Simulation summary

Task: estimate the PET-OMAD-S (machine-learned potential) result for GaB4P4Sb (I-4).
Answer: Hill-averaged shear modulus G_H 95.55 GPa, VRH Young's modulus 230.5 GPa, second-order elastic constant C11 243.3 GPa, second-order elastic constant C12 64.11 GPa, second-order elastic constant C13 83.31 GPa and second-order elastic constant C33 228.3 GPa

Task: estimate the TPSS result for CoIrSi4 (P4/mmm).
Answer: N(E) within ~0.4 eV of E_F 0.314 states/eV per atom

Q: What does MACE-MPA-0+D3(BJ) (machine-learned potential) give for a neutral Te-on-Zn antisite (next to 1 S, 1 Se and 2 Te) in ordered ZnS0.125Se0.125Te0.75 (Pmm2) (32-atom simulation cell, with respect to the elemental phases)?
A: The formation energy E_f is 2.31 eV.

Task: estimate the r2SCAN meta-GGA result for RbKMnF6 (F-43m).
Answer: unit-cell parameter a 8.312 Å

Task: estimate the MS-PBEl result for a neutral O vacancy in Ti6CO2 (P-31m) (27-atom cell).
Answer: N(E) within ~0.4 eV of E_F 0.751 states/eV per atom

Q: What does PET-MAD-S 1.6 (machine-learned potential) give for a Na-on-Nb substitution in NbAu2 (P6/mmm) (substituted fraction x = 1/9)?
A: The substitution energy E_sub is 0.53 eV.

Task: estimate the HSE06 hybrid DFT result for Mg4TaNbO9 (P3c1).
Answer: formation enthalpy -2.94 eV atom⁻¹

Q: What does HSE06 hybrid DFT give for LiSrCuF6 (P312)?
A: The unit-cell parameter a is 5.149 Å and the c lattice constant is 5.203 Å.

Q: What does rev-vdW-DF2 give for a two-dimensional (2D) nanosheet of Sb2SeTe2 (C2/m) (layer count 2)?
A: The VBM depth below vacuum is 5.04 eV.

Q: What does r2SCAN meta-GGA give for RhSn (P63/mmc)?
A: The formation enthalpy is -0.48 eV atom⁻¹.

Task: estimate the r2SCAN meta-GGA result for the (101) surface of MgV2Rh3 (P4/mmm) (10.9 Å slab).
Answer: vacuum work function 4.16 eV

Task: estimate the vdW-DF-cx result for P substituting for Sb in a sheet of GeSbTe3 (1 in 8).
Answer: N(E) within ~0.4 eV of E_F 0.507 states/eV per atom

Task: estimate the optB88-vdW result for Fe substituting for Ir in CaIr2Ge2 (I4/mmm) (1 in 10).
Answer: N(E) within ~0.4 eV of E_F 0.343 states/eV per atom

Q: What does r2SCAN meta-GGA give for a neutral N monovacancy (site 5 of 6) in ordered YSc1.5Al0.5N3 (Pm) (24-site supercell)?
A: The mean radial displacement of the defect's first coordination shell (positive outward) is 0.075 Å and the max. displacement of host atoms is 0.156 Å.

Q: What does r2SCAN meta-GGA give for the (11-20) surface of ordered Mg0.4Cd0.2Zn0.4Se (R3m) (4.1 Å slab)?
A: The electron affinity (EA) is 3.22 eV.

Q: What does DFT (PBEsol) give for the (110) surface of TiMnAl2 (P4/mmm) (7.8 Å slab) (remark: doubtful)?
A: The vacuum work function is 4.33 eV.

Q: What does HSE06 hybrid DFT give for the (100) surface of CaAg2GeS4 (I222) (10.2 Å film)?
A: The electron affinity (EA) is 4.37 eV.

Task: estimate the optB88-vdW result for a neutral Mg monovacancy (next to 10 Mg and 2 Zr) in Mg14ZrNi (P-6m2) (32-site supercell).
Answer: N(E) within ~0.4 eV of E_F 0.538 states/eV per atom

Q: What does HSE06 hybrid DFT give for the (0001) surface of CsMo3S3 (P63/m) (4.4 Å slab)?
A: The VBM depth below vacuum is 4.42 eV.

Q: What does DFT-LDA give for a H-on-O substitution in pyrite-type SnO2 (Pa-3) (substituted fraction x = 1/16) (remark: doubtful: it includes the strain energy of another functional's geometry)?
A: The substitution energy E_sub is 4.57 eV.

Task: estimate the PBE0 result for a neutral As-on-Al antisite (next to 4 As) in In5Al2As6Sb (Cm) (28-site supercell).
Answer: theoretical largest gap near E_F 0.697 eV and theoretical E_gap (HOMO-LUMO) 0.697 eV

Q: What does r2SCAN meta-GGA give for Zr2WSi2 (P4/mbm)?
A: The calculated density is 8.240 g/cm3, the ⟨d_NN⟩ is 2.562 Å, the unit-cell parameter a is 6.699 Å, the c lattice constant is 3.795 Å and the average nearest-neighbor distance around Zr (CN = 6) is 2.751 Å.

Task: estimate the r2SCAN+SOC result for the (001) surface of TaRh2 (Cmcm) (9.7 Å film) (remark: doubtful: it includes the strain energy of another functional's geometry).
Answer: surface energy 2.67 J m⁻²

Task: estimate the HISS result for the (010) surface of ordered Cd0.5Zn0.5S (Cm) (3.9 Å slab).
Answer: VBM depth below vacuum 7.03 eV

Q: What does HSE06 hybrid DFT give for Be12Pd (I4/mmm)?
A: The N(E) within ~0.4 eV of E_F is 0.128 states/eV per atom.

Task: estimate the optB86b-vdW result for the (110) surface of Sr2ZnPAs (Cmc21) (16.3 Å slab).
Answer: VBM depth below vacuum 2.96 eV

Q: What does r2SCAN meta-GGA give for the (100) surface of Cd2ZnSeTe2 (I-4m2) (4.4 Å slab)?
A: The VBM depth below vacuum is 5.58 eV.

Q: What does PBEsol+DMFT give for Ca2Ni2Zn (Immm)?
A: The largest local d moment surviving at long times in the paramagnet is 0.043 μB, the maximum instantaneous local moment of a d shell is 0.883 μB and the quasiparticle mass enhancement 1/Z is 1.165.

Q: What does DFT (PBEsol) give for Au2CuSn3 (C2/m) (remark: without LO-TO splitting)?
A: The highest optical phonon frequency at Γ is 208 cm^-1.

Q: What does MACE-MPA-0 (machine-learned potential) give for a neutral Fe monovacancy (site 1 of 2) in Fe6GaGe (P-6m2) (24-atom simulation cell, with respect to the elemental phases)?
A: The formation energy E_f is 1.04 eV.

Task: estimate the MS-PBEl result for the (001) surface of Y2AgSe (Cmcm) (8.3 Å film).
Answer: vacuum work function 3.09 eV

Q: What does r2SCAN meta-GGA give for the (101) surface of Ti5AlSb2 (I4/mcm) (11.5 Å slab)?
A: The surface energy is 1.68 J m⁻².